First-principles data

compound & system & theory & remark & result \\
\hline
amorphous In-Ga oxide (In:Ga = 1:5) & O atom (bonded to 3 Ga; 3.68 Å from the defect) at interstitial H (charge -1; as a hydroxyl; nearest metals Ga at 2.3 Å, Ga at 2.6 Å, In at 2.7 Å, Ga at 2.8 Å and Ga at 3.1 Å) & LAK on r2SCAN geometries & such values missed their lab check; a learned potential made the glass; metals trap two of the electrons, and in HSE06 such forms are almost never as stable as charge +1 & quadrupole coupling C_Q of ¹⁷O 4.84 MHz \\
amorphous In-Ga-Zn oxide (In:Ga:Zn = 1:3:6) & O atom (bonded to 1 In, 2 Ga and 1 Zn; 3.63 Å from the defect) at interstitial H (charge -1; as H on metal; nearest metals Zn at 1.7 Å, Zn at 1.7 Å, Ga at 2.9 Å, Zn at 3.1 Å and Ga at 3.4 Å) & LAK on r2SCAN geometries & such values missed their lab check; a learned potential made the glass; usually not the lowest form at this charge & quadrupole coupling C_Q of ¹⁷O -2.03 MHz \\
gallium zinc oxide (amorphous, 1 Ga per 5 Zn) & O atom (bonded to 3 Zn; 2.80 Å from the defect) at an O vacancy holding two H (charge 0; as two H on metals; the missing O was bonded to 1 Ga and 3 Zn; nearest metals Zn at 1.6 Å, Ga at 2.0 Å, Zn at 2.2 Å, Zn at 2.3 Å and Ga at 3.3 Å) & r2SCAN & such values missed their lab check; a learned potential made the glass & quadrupole coupling C_Q of ¹⁷O 4.35 MHz; field-gradient asymmetry η 0.10 \\
Ga₂O₃ (amorphous) & O atom (bonded to 3 Ga at 1.82 to 1.98 Å) (the lower in coupling of 2 such), defect-free, quenched sample 5 & r2SCAN & such values missed their lab check; a learned potential made the glass & quadrupole coupling C_Q of ¹⁷O 4.59 MHz; field-gradient asymmetry η 0.63 \\
gallium zinc oxide (amorphous, 2 Ga per 1 Zn) & O atom (bonded to 3 Ga; 2.67 Å from the defect) at an O vacancy with one H 3.0 Å away (charge -1; as H on metal; the missing O was bonded to 2 Ga and 2 Zn; the metals nearest to the vacant site are Ga at 1.1 Å, Ga at 1.7 Å, Zn at 2.5 Å, Ga at 3.2 Å and Zn at 3.4 Å) & LAK on r2SCAN geometries & such values missed their lab check; a learned potential made the glass; metals trap two of the electrons; includes a lasting rearrangement of the glass & quadrupole coupling C_Q of ¹⁷O 5.86 MHz \\
amorphous In-Zn oxide (In:Zn = 1:2) & O atom (bonded to 2 In and 1 Zn; to 2 In and 2 Zn without the defect; 1.82 Å from the defect) at interstitial H (charge +1; as a hydroxyl; nearest metals Zn at 2.3 Å, In at 2.5 Å, In at 2.6 Å, In at 2.8 Å and In at 2.9 Å) & HSE06 on r2SCAN geometries & such values missed their lab check; a learned potential made the glass & quadrupole coupling C_Q of ¹⁷O 4.38 MHz \\
indium zinc oxide (amorphous, 1 In per 5 Zn) & O atom (bonded to 4 Zn; 3.91 Å from the defect) at interstitial H (charge +1; as a hydroxyl; nearest metals Zn at 2.2 Å, Zn at 2.4 Å, Zn at 2.4 Å, Zn at 2.7 Å and In at 2.7 Å) & HSE06 on r2SCAN geometries & such values missed their lab check; a learned potential made the glass; includes a lasting rearrangement of the glass & quadrupole coupling C_Q of ¹⁷O 2.97 MHz \\
indium zinc oxide (amorphous, 2 In per 1 Zn) & O atom (of a hydroxyl; neighbours In at 2.25 Å (which has 6 O), In at 2.29 Å (6 O), In at 2.30 Å (6 O); H at 0.983 Å; 0.98 Å from the defect) at interstitial H (charge +1; as a hydroxyl; nearest metals Zn at 2.4 Å, In at 2.5 Å, In at 2.6 Å, In at 2.7 Å and Zn at 2.8 Å) & HSE06 on r2SCAN geometries & such values missed their lab check; a learned potential made the glass & quadrupole coupling C_Q of ¹⁷O -5.10 MHz; field-gradient asymmetry η 0.64 \\
amorphous indium gallium zinc oxide with an atomic ratio of In:Ga:Zn = 3:1:1 & O atom (bonded to 2 In and 1 Zn; to 2 In, 1 Ga and 1 Zn without the defect; 2.67 Å from the defect) at an O vacancy holding two H (charge +2; as one H on metal and a hydroxyl; the missing O was bonded to 2 In and 1 Ga; nearest metals Ga at 1.7 Å, In at 2.3 Å, In at 2.9 Å, In at 3.3 Å and Zn at 3.4 Å) & HSE06 on r2SCAN geometries & such values missed their lab check; a learned potential made the glass; includes a lasting rearrangement of the glass & quadrupole coupling C_Q of ¹⁷O 4.09 MHz \\
amorphous indium gallium zinc oxide with an atomic ratio of In:Ga:Zn = 2:1:3 & O atom (bonded to 2 Ga and 2 Zn; 2.83 Å from the defect) at an O vacancy (charge 0; the missing O was bonded to 1 In, 1 Ga and 1 Zn; nearest metals Ga at 1.7 Å, Zn at 1.7 Å, In at 2.2 Å, In at 3.0 Å and Zn at 3.3 Å) & HSE06 on r2SCAN geometries & such values missed their lab check; a learned potential made the glass & quadrupole coupling C_Q of ¹⁷O 1.70 MHz \\
amorphous indium gallium zinc oxide with an atomic ratio of In:Ga:Zn = 1:4:1 & O atom (bonded to 3 Ga; 3.04 Å from the defect) at an O vacancy holding one H (charge +1; as H on metal; the missing O was bonded to 1 In and 3 Ga; nearest metals Ga at 1.9 Å, Ga at 2.1 Å, Ga at 2.5 Å, In at 2.5 Å and Ga at 3.2 Å) & r2SCAN & such values missed their lab check; a learned potential made the glass & quadrupole coupling C_Q of ¹⁷O 6.15 MHz; field-gradient asymmetry η 0.12 \\
indium zinc oxide (amorphous, 5 In per 1 Zn) & O atom (bonded to 4 In; 3.95 Å from the defect) at an O vacancy holding two H (charge +2; as one H on metal and a hydroxyl; the missing O was bonded to 3 In; nearest metals In at 1.9 Å, In at 2.2 Å, In at 2.7 Å, In at 3.1 Å and In at 3.3 Å) & LAK on r2SCAN geometries & such values missed their lab check; a learned potential made the glass & quadrupole coupling C_Q of ¹⁷O 0.92 MHz \\
amorphous indium gallium zinc oxide with an atomic ratio of In:Ga:Zn = 2:1:2 & O atom (bonded to 1 In, 1 Ga and 1 Zn; 2.96 Å from the defect) at interstitial H (charge +1; as a hydroxyl; nearest metals Ga at 2.4 Å, Zn at 2.4 Å, Ga at 2.9 Å, Zn at 3.0 Å and In at 3.3 Å) & r2SCAN & such values missed their lab check; a learned potential made the glass & quadrupole coupling C_Q of ¹⁷O 5.17 MHz; field-gradient asymmetry η 0.78 \\
indium gallium oxide (amorphous, 2 In per 1 Ga) & O atom (bonded to 3 In and 1 Ga; 2.96 Å from the defect) at an O vacancy (charge 0; the missing O was bonded to 2 In and 1 Ga; nearest metals In at 1.7 Å, Ga at 1.9 Å, In at 2.4 Å, In at 3.4 Å and In at 3.4 Å) & LAK on r2SCAN geometries & such values missed their lab check; a learned potential made the glass; it may ionize in a larger cell & quadrupole coupling C_Q of ¹⁷O 2.21 MHz \\
low-density amorphous InGaZnO₄ (5.53 g/cm³) & O atom (bonded to 2 In, 1 Ga and 1 Zn; 3.30 Å from the defect) at interstitial H (charge +1; as a hydroxyl; nearest metals In at 2.7 Å, In at 2.8 Å, In at 3.0 Å, Ga at 3.2 Å and Ga at 3.3 Å) & r2SCAN & such values missed their lab check; a learned potential made the glass; includes a lasting rearrangement of the glass; the sign means little, as η is near 1 & quadrupole coupling C_Q of ¹⁷O -3.31 MHz; field-gradient asymmetry η 0.98 \\
amorphous In-Ga oxide (In:Ga = 1:2) & O atom (bonded to 3 Ga; 3.11 Å from the defect) at an O vacancy (charge +2; the missing O was bonded to 3 Ga; nearest metals Ga at 1.9 Å, Ga at 2.2 Å, Ga at 2.6 Å, In at 2.8 Å and Ga at 3.1 Å) & r2SCAN & such values missed their lab check; a learned potential made the glass; includes a lasting rearrangement of the glass & quadrupole coupling C_Q of ¹⁷O 4.77 MHz; field-gradient asymmetry η 0.71 \\